Within CHGNet 0.3.0 (machine-learned potential), K2CoPtF6 (No. 123) is found to have an average volume per atom of 15.3 Å³/atom.